Computed values

Ta2O5 (space group Pbam) / DFT-PBEsol / calculated band gap E_g: 2.92 eV [observed: Ta2O5 (phase not stated): band gap = 4.0 eV]
YLuO3 (space group P3m1), P3m1-ordered, unlike-pair fraction 50% / vdW-DF-cx / calculated band gap E_g: 4.04 eV
BeGeP2 (space group P3m1) / DFT-PBE (remark: doubtful: so small a gap may close between the k-points) / calculated band gap E_g: 0.04 eV
Al3InN4 (space group Pm-3m) / DFT-PBE / calculated band gap E_g: 2.00 eV
germanium monosulfide (space group P6_3mc) / HSE06@PBE / calculated band gap E_g: 1.41 eV [observed: GeS (orthorhombic, Pnma): band gap = 1.65 eV (direct)]
GaMgInO4 (space group R3m) / B3LYP / calculated band gap E_g: 4.05 eV
Hf2NbTi5Si8 (space group Pmm2), (010) plane strained biaxially by +1.2% / DFT-r2SCAN / calculated band gap E_g: 0.00 eV
SnZnS2, ultrathin sheet / HSE06@PBE / calculated band gap E_g: 2.43 eV
BaSrHf2O6 (space group P4/mmm), (001) plane strained biaxially by +0.8% / GLLB-SC / calculated band gap E_g: 6.59 eV
cubic titanium disulfide (space group Fd-3m) / GFN1-xTB (tight binding) / calculated band gap E_g: 0.28 eV [observed: TiS2 (1T, P-3m1): band gap = 0.17 eV]
Li2PdH2 (space group I4/mmm) / DFT (LDA) / calculated band gap E_g: 0.00 eV
selenium (space group Pmma) / PBE+D3(BJ) (remark: doubtful: it relaxed to a cell whose proportions differ from the given one's by over 8%) / calculated band gap E_g: 0.00 eV [observed: Se (hexagonal, P3121): band gap = 1.74 eV (300 K, direct)]
AlB3P4 (space group Imm2) / rev-vdW-DF2 / calculated band gap E_g: 0.00 eV
ZrSi5N8 (space group I-4), +0.8% uniaxial strain along [100] / HSE06@PBE / calculated band gap E_g: 4.45 eV
CdZnS2 (space group P-4m2), uniaxial strain ∥ [100]: -3% / HSE06@PBE / calculated band gap E_g: 2.25 eV
anatase titanium dioxide (space group I4_1/amd) / PBE+SOC / calculated band gap E_g: 2.07 eV [observed: band gap = 3.2 eV (anatase, bulk value)]
Ge2SbGaTe5 (space group P3m1), P3m1 order with 30% unlike pairs / rev-vdW-DF2 / calculated band gap E_g: 0.00 eV
WC-type NbN (space group P-6m2), at 6 GPa / rSCAN / calculated band gap E_g: 0.00 eV [observed: NbN (δ, cubic, Fm-3m) at ambient pressure: band gap = 0 eV (a metal, no gap)]
Sc3Al2InN6 (space group P1), P1 order / LAK / calculated band gap E_g: 2.08 eV
MgHgH3F (space group Amm2) / DFT-HSE06 / calculated band gap E_g: 1.26 eV
Sc2CoRuO6 (space group C2/m) / DFT-PBE / calculated band gap E_g: 0.00 eV
In2GeSiO7 (space group Cm), (010) plane strained biaxially by -1% / PW91 / calculated band gap E_g: 2.53 eV
Al2GaP3 (space group Imm2) / HSE06@PBE / calculated band gap E_g: 2.29 eV
Ge2Ga2Te5 (space group P-3m1), at p = 2 GPa / DFT-r2SCAN / calculated band gap E_g: 0.00 eV